crystal, space group, case, theory, remark, result
4H-silicon carbide, P6_3mc, "C monovacancy (V_C), global-minimum configuration found for each charge state", r²SCAN, not checked against measurements, "relaxation volume in charge state 0 -1.7 Å3; strain derivative of the formation energy in charge state 0 under tensile biaxial strain in the (001) plane 62 meV/%; rate of change of the formation energy with uniaxial-stress tensile strain along [100], q = 0, lowest value over orientations -31 meV/%; dE_f/dε for uniaxial stress ∥ [100] (ε > 0 in tension, q = 0, max. over orientations) 136 meV/%"
wurtzite gallium(III) nitride, P6_3mc, "pair made of La replacing Ga and a Ga monovacancy (La_Ga–V_Ga), most stable configuration on the diffusion path", HSE06, a rival form or path lies close; not checked against measurements, "relaxation volume at charge -3, Fermi level at the top of the valence band 17.5 Å3; V_rel (q = -3, E_F = CBM) -0.8 Å3"
ordered Hf0.5Zr0.5O2, Pc, "O self-interstitial (O_i), ordered alloy, ground-state structure in each charge state", HSE06, not checked against measurements, "relaxation volume at charge -2, Fermi level at the top of the valence band 7.0 Å3; V_rel (q = -2, E_F = CBM) 3.5 Å3; ∂E^f/∂ε_biax, (001) plane, tensile ε > 0, q = -2, E_F = VBM -3 meV/%; dE^f/dε under [100] uniaxial tension, charge state -2, E_F = E_V 37 meV/%"
diamond cubic Si, Fd-3m, "Co on Si's site, in its lowest form at each charge", HSE06, -, "relaxation volume at charge -2, Fermi level at the top of the valence band -0.2 Å3; V_rel (q = -2, E_F = CBM) 5.4 Å3; ∂E^f/∂ε_biax, (001) plane, tensile ε > 0, q = -2, E_F = VBM 2 meV/%; dE^f/dε under [110] uniaxial tension, charge state -2, E_F = E_V 1 meV/%"
beta-gallium(III) oxide, C2/m, "Li replacing Ga (Li_Ga), global-minimum configuration found for each charge state", HSEsol, not checked against measurements, "relaxation volume at charge -2, Fermi level at the top of the valence band 3.0 Å3; V_rel (q = -2, E_F = CBM) -11.2 Å3; ∂E^f/∂ε_biax, (001) plane, tensile ε > 0, q = -2, E_F = VBM -43 meV/%; dE^f/dε under [100] uniaxial tension, charge state -2, E_F = E_V -4 meV/%"
FeSi-type cobalt monosilicide, -, Cu replacing Co (Cu_Co), PBEsol, not checked against measurements, "relaxation volume ΔV_rel 2.6 Å3; dE_f/dε for biaxial strain in the (001) plane, tension positive -47 meV/%; ∂E_form/∂ε for [100] uniaxial loading with free lateral relaxation, tensile strain positive -17 meV/%"
ZrAl, Cmcm, interstitial N, r²SCAN, -, "ΔV_rel, 192-site supercell 0.5 Å3; nearest defect atom–Al distance 2.08 Å"
germanium-I, -, "Ti interstitial defect (Ti_i), global-minimum configuration found for each charge state", DD-r²SCAN, -, "relaxation volume at charge +2, Fermi level at the top of the valence band 16.9 Å3; V_rel (q = +2, E_F = CBM) 32.4 Å3; ∂E^f/∂ε_biax, (001) plane, tensile ε > 0, q = +2, E_F = VBM -102 meV/%; strain derivative of the defect formation energy for uniaxial stress along [110] (tensile strain positive), charge state +2, E_F at the VBM, minimum over defect orientations -52 meV/%; max. dE_f/dε over orientations (uniaxial stress ∥ [110], tensile ε > 0, q = +2, E_F = E_VBM) -48 meV/%"
alpha-Al2O3, R-3c, "vacancy of O, in its lowest form at each charge", DD-r²SCAN, not checked against measurements, "relaxation volume at charge +2, Fermi level at the top of the valence band 3.7 Å3; V_rel (q = +2, E_F = CBM) 19.8 Å3; ∂E^f/∂ε_biax, (001) plane, tensile ε > 0, q = +2, E_F = VBM 61 meV/%; strain derivative of the defect formation energy for uniaxial stress along [100] (tensile strain positive), charge state +2, E_F at the VBM, minimum over defect orientations 10 meV/%; max. dE_f/dε over orientations (uniaxial stress ∥ [100], tensile ε > 0, q = +2, E_F = E_VBM) 28 meV/%"
rock-salt TiC, Fm-3m, F on C's site, PBEsol, not checked against measurements, "relaxation volume ΔV_rel 3.1 Å3; dE_f/dε for biaxial strain in the (001) plane, tension positive -79 meV/%; ∂E_form/∂ε for [100] uniaxial loading with free lateral relaxation, tensile strain positive -32 meV/%"
IGZO, P2/m, "pair made of Al replacing Zn and an In monovacancy (Al_Zn–V_In), cation-ordered cell, minimum-energy defect configuration for every charge state", r²SCAN, not checked against measurements, "relaxation volume at charge -2, Fermi level at the top of the valence band -5.5 Å3; V_rel (q = -2, E_F = CBM) -11.8 Å3; ∂E^f/∂ε_biax, (001) plane, tensile ε > 0, q = -2, E_F = VBM 54 meV/%; dE^f/dε under [100] uniaxial tension, charge state -2, E_F = E_V 38 meV/%"
monoclinic HfO2, P21/c, "Pb on Hf's site, in its lowest form at each charge", DD-r²SCAN, not checked against measurements, "relaxation volume in charge state 0 3.8 Å3; strain derivative of the formation energy in charge state 0 under tensile biaxial strain in the (001) plane -58 meV/%; slope of defect formation energy vs. axial tensile strain, uniaxial stress in the [100] direction, q = 0 -19 meV/%"